Simulation summary

We ran HSE06-D3(BJ)//r2SCAN+rVV10 on the etch step (*NH)2(*O)Si(OH) + HCl(g) → (*NH)2SiCl(OH) + *OH (HCl breaking the Si-O back bond) on NH2/OH/NH-terminated a-Si2N2O (1.7, 3.4 and 3.4 groups/nm², respectively) (cleavage of the 1.66 Å bond of the Si initially coordinated by O at 1.62 and 1.66 Å and N at 1.70 and 1.73 Å, cell area 1.18 nm²) (remark: one patch of a glass that a learned potential made; one site of one small amorphous model; the saddle covers only a later part of the step; the surface is metastable, as it has a lower form) and found that its theoretical gap of the thin slab with its surface states (at the transition state) is 5.16 eV.
When the etch step *Ga + *NH2 + HBr(g) → *Ga-Br + NH3(g) (HBr turning NH2 into NH3; once the site has reacted with 1 HBr) on GaN(10-10) with each topmost Ga capped by one OH and each topmost N by one H (0.99 nm² surface cell) is calculated with r2SCAN+rVV10, the theoretical gap of the thin slab with its surface states (before the step) is 2.87 eV.
When the reaction AsH2C(CH3)3(g) → AsHC(CH3)3* + H* (dissociative adsorption; AsHC(CH3)3 goes to the Ga atom and H to the P atom) at two bonded surface atoms (bare Ga and bare P) on clean (110) surface of GaP (1.25 nm² supercell) is calculated with HSE06-D3(BJ)//r2SCAN+rVV10 (remark: its k-points omit Γ, so the gap may be too wide), the theoretical gap of the thin slab with its surface states (before the step) is 2.34 eV, the highest occupied level of the slab (before the step, relative to vacuum) is -6.03 eV, the lowest unoccupied level of the slab (before the step, relative to vacuum) is -3.69 eV, the theoretical gap of the thin slab with its surface states (at the transition state) is 2.37 eV and the theoretical gap of the thin slab with its surface states (with the products adsorbed) is 2.31 eV.
We ran HSE06-D3(BJ)//r2SCAN+rVV10 on the etch step *Al + *OH + HF(g) + HF(g) → *Al-F + HF(g) + H2O(g) (HF turning OH into H2O, with a second HF as the proton's relay) on hydroxylated α-Al2O3(1-102), with 4.1 terminal OH and 4.1 bridging OH per nm² (1.22 nm² cell) and found that its theoretical gap of the thin slab with its surface states (before the step) is 6.15 eV, its highest occupied level of the slab (before the step, relative to vacuum) is -7.38 eV, its lowest unoccupied level of the slab (before the step, relative to vacuum) is -1.23 eV, its theoretical gap of the thin slab with its surface states (after the step, with any gaseous product gone) is 6.17 eV, its highest occupied level of the slab (after the step, with any gaseous product gone, relative to vacuum) is -7.64 eV and its lowest unoccupied level of the slab (after the step, with any gaseous product gone, relative to vacuum) is -1.47 eV.
We ran HSE06-D3(BJ)//r2SCAN+rVV10 on the reaction AlCl3 → AlCl2* + Cl* (dissociative adsorption) on bare Si(100) in the buckled-dimer p(2×2) phase (1.18 nm² supercell) (remark: its k-points omit Γ, so the gap may be too wide; the saddle may be that of another motion) and found that its theoretical gap of the thin slab with its surface states (at the transition state) is 0.81 eV.
When the etch step (*Ge)Ge(OH)3 + HF(g) → *GeH + GeF(OH)3(g) (HF breaking the last Ge-Ge back bond; once the site has reacted with 2 H2O) on H-terminated Ge(100)-(2×1) (one H per dimer atom) (1.28 nm² surface cell) is calculated with HSE06-D3(BJ)//r2SCAN+rVV10 (remark: its k-points omit Γ, so the gap may be too wide; may include the relief of strain in an etched pit), the theoretical gap of the thin slab with its surface states (after the step, with any gaseous product gone) is 1.88 eV, the highest occupied level of the slab (after the step, with any gaseous product gone, relative to vacuum) is -5.14 eV and the lowest unoccupied level of the slab (after the step, with any gaseous product gone, relative to vacuum) is -3.26 eV.
We ran r2SCAN+rVV10 on the etch step *Ga + *SbH2 + HBr(g) → *Ga-Br + SbH3(g) (HBr turning SbH2 into SbH3; once the site has reacted with 2 HBr) on pristine GaSb(110) (1.58 nm² surface cell) (remark: its k-points omit Γ, so the gap may be too wide; the saddle covers only a later part of the step) and found that its theoretical gap of the thin slab with its surface states (at the transition state) is 1.29 eV.
We ran HSE06-D3(BJ)//r2SCAN+rVV10 on the etch step *GaF + HF(g) → *GaF-F + H (on 1 O), where F is shared with In (HF splitting its H-F bond; once the site has reacted with 1 HF) on amorphous InGaZnO4 (bare surface) (at a site with one Ga that starts bonded to O at 1.87, O at 1.89, O at 1.90, O at 1.94 and F at 2.20 Å, 1.16 nm² cell) (remark: one patch of a glass that a learned potential made; the reference surface relaxed to a lower form; the saddle covers only a later part of the step) and found that its theoretical gap of the thin slab with its surface states (at the transition state) is 3.01 eV.
When the etch step (*N)2SiF2 + PF3(g) → (*N)SiF3 + *N(PF2) (PF3 breaking the Si-N back bond; once the site has reacted with 1 HF; the site also has a dative bond to *NH2) on β-Si3N4(0001) with 6.0 × 10¹⁴ NH2/cm² and 6.0 × 10¹⁴ NH/cm² (1.50 nm² surface cell) is calculated with HSE06-D3(BJ)//r2SCAN+rVV10, the theoretical gap of the thin slab with its surface states (before the step) is 4.39 eV, the highest occupied level of the slab (before the step, relative to vacuum) is -5.19 eV and the lowest unoccupied level of the slab (before the step, relative to vacuum) is -0.80 eV.
When the etch step (*O)3SiF + H2O(g) → (*O)2SiF(OH) + *OH (H2O breaking the Si-O back bond) on hydroxylated α-quartz SiO2(10-10) with 7.6 vicinal silanols nm⁻² (1.31 nm² surface cell) is calculated with HSE06-D3(BJ)//r2SCAN+rVV10, the theoretical gap of the thin slab with its surface states (before the step) is 7.42 eV, the highest occupied level of the slab (before the step, relative to vacuum) is -9.28 eV, the lowest unoccupied level of the slab (before the step, relative to vacuum) is -1.86 eV, the theoretical gap of the thin slab with its surface states (at the transition state) is 7.55 eV and the theoretical gap of the thin slab with its surface states (with the products adsorbed) is 7.47 eV.
When a neutral Al atom on Si's site in H/Si(001)-(2×1) surface subjected to −3.0% in-plane biaxial strain (2.22 nm² supercell) is calculated with HSE06-D3(BJ)//r2SCAN+rVV10 (remark: its k-points omit Γ, so the gap may be too wide), the theoretical gap of the thin slab with its surface states (with Al in the top atomic layer, without that site's H) is 1.53 eV, the highest occupied level of the slab (with Al in the top atomic layer, without that site's H, relative to vacuum) is -5.02 eV and the lowest unoccupied level of the slab (with Al in the top atomic layer, without that site's H, relative to vacuum) is -3.50 eV.
We ran r2SCAN+rVV10 on the etch step *ZrBr2 + HBr(g) → *ZrBr2-Br + H (on 1 O), where Br is shared with Zr (HBr splitting its H-Br bond; once the site has reacted with 2 HBr) on monoclinic ZrO2 (001) surface without adsorbates (1.07 nm² surface cell) (remark: the surface is metastable, as it has a lower form) and found that its theoretical gap of the thin slab with its surface states (before the step) is 3.21 eV.
We ran HSE06-D3(BJ)//r2SCAN+rVV10 on the etch step (*Cl)2(*O)2(*OH)Zn → the surface without it + ZnCl2(g) (ZnCl2 leaving; once the site has reacted with 2 HCl) on clean w-ZnO(10-10) (1.34 nm² surface cell) and found that its theoretical gap of the thin slab with its surface states (before the step) is 2.55 eV, its highest occupied level of the slab (before the step, relative to vacuum) is -7.15 eV, its lowest unoccupied level of the slab (before the step, relative to vacuum) is -4.60 eV, its theoretical gap of the thin slab with its surface states (after the step, with any gaseous product gone) is 2.47 eV, its highest occupied level of the slab (after the step, with any gaseous product gone, relative to vacuum) is -6.39 eV and its lowest unoccupied level of the slab (after the step, with any gaseous product gone, relative to vacuum) is -3.92 eV.
We ran HSE06-D3(BJ)//r2SCAN+rVV10 on a neutral S atom on C's site in 4H-SiC(11-20) with an adlayer of H (1.07 nm² supercell) (remark: its k-points omit Γ, so the gap may be too wide; the dopant has lost some of that site's bonds) and found that its theoretical gap of the thin slab with its surface states (with S in the top atomic layer) is 2.76 eV, its highest occupied level of the slab (with S in the top atomic layer, relative to vacuum) is -4.42 eV, its lowest unoccupied level of the slab (with S in the top atomic layer, relative to vacuum) is -1.67 eV, its theoretical gap of the thin slab with its surface states (with S in the top atomic layer, without that site's H) is 1.44 eV, its highest occupied level of the slab (with S in the top atomic layer, without that site's H, relative to vacuum) is -3.80 eV and its lowest unoccupied level of the slab (with S in the top atomic layer, without that site's H, relative to vacuum) is -2.36 eV.